DFT results

rutile TiO₂ ((001) biaxial strain, ε = +1.5%) was studied in GGA-PBE, where its computed direct band gap equals 1.900 eV. Experimentally, unstrained TiO2 (rutile, P42/mnm) has a smallest direct gap of 3.2 eV. Within revTPSS, HfCo₆Ge₄Si₂ (space group No. 187) (remark: doubtful: it includes the strain energy of another functional's geometry) is found to have an E_f of -0.5 eV/atom.